Crystal & Symmetry & Theory & Remark & Hole effective mass (harmonic mean over directions) [m₀] \\
\hline
YCO3F & P-62m, #189 & r2SCAN & doubtful & 2.081 \\
AsCl2Br & P1, #1 & r2SCAN & - & 1.109 \\